1. thermal ALD of TiSi2 on Si/Ti-terminated C54-TiSi2(131) (axes a < b < c) from Ti(N(CH3)2)3Cp, then Si2H6, doses: 10 Pa for 2 s then 100 Pa for 10 s, with 5 s purges: a mean-field microkinetic model on RPBE//rev-vdW-DF2 (worse than guessing on published processes) (remark: this model missed its lab check; the precursor already loosens a ligand as it lands; the model has no sink for the precursor's carbon, so any that stays limits growth; saturation is unsure, as dense layers rebuild the surface; no growth of TiSi2; that may be false, as this functional puts deposition too far uphill) net Si growth per cycle (100 °C) 0.00 atoms/nm², net Ti growth per cycle (100 °C) 0.00 atoms/nm², net Si growth per cycle (200 °C) 0.00 atoms/nm², net Ti growth per cycle (200 °C) 0.00 atoms/nm², net Si growth per cycle (300 °C) 0.00 atoms/nm², net Ti growth per cycle (300 °C) 0.00 atoms/nm²